Compound	Space group	Functional	⟨ε_2^inter⟩ (800–2500 nm)
La6SiSe2S3	C2/m	r2SCAN+rVV10	10
Y3Ag2Sn4	C2/m	r2SCAN	25
Ti3Ru4Sn	Pmmm	r2SCAN	19
Rh2InSn2	Pmmn	r2SCAN	31
WMo	Imma	r2SCAN	22
zirconium disilicide	Pnma	r2SCAN	39
LaAgZnGa2	I-4m2	r2SCAN	22
Hf4SiTe5	C2/m	r2SCAN+rVV10	12